According to r²SCAN, Pb-doped β-Ga2O3 (C2/m, 8.33% of Ga sites substituted, 3.2×10²¹ cm⁻³) (periodically repeated neutral dopants, site with 6 O neighbors and point symmetry m, r2SCAN lattice constants of the pristine host, no SOC) (remark: not checked against measurements; its carriers are neither clearly free nor bound) has a calculated mean energy of the majority-spin Pb s level in the gap above the valence band edge of 2.33 eV, a calculated E_min − E_VBM of the majority-spin Pb s in-gap band of 1.76 eV, a calculated E_top(Pb s, majority spin, in gap) − E_VBM of 2.52 eV, a majority-spin in-gap Pb s level occupation of 92 % and a share on Pb of the majority-spin Pb s level in the gap of 38 %.